Calculated properties

According to DFT-PBEsol, BaMnGa2Ge (barium manganese gallium germanide) in P4/mmm, #123 ((100) plane strained biaxially by +2.4%) has a DOS near EF (about ±0.2 eV) of 0.439 states/eV per atom, an E_strained − E_unstrained of 15.52 meV/atom and a mean in-plane stress σ∥ (positive = tensile) of 4.796 GPa. According to PET-OMAD-S (machine-learned potential), intermetallic RhPb2 in I4/mcm, #140 has a formation energy from the elements of -0.08 eV atom⁻¹. According to PET-OMAD-S (machine-learned potential), intermetallic MoZn2Al in P4/mmm, #123 (sheared by +4.5% between the [100] and [001] axes) (remark: without LO-TO splitting) has a highest-frequency Γ mode without LO–TO splitting of 342 cm^-1. According to DFT-r2SCAN, BaCaBeSb2 (barium calcium beryllium antimonide) in Cmc21, #36 has a volume per atom of 30.1 Å³ per atom.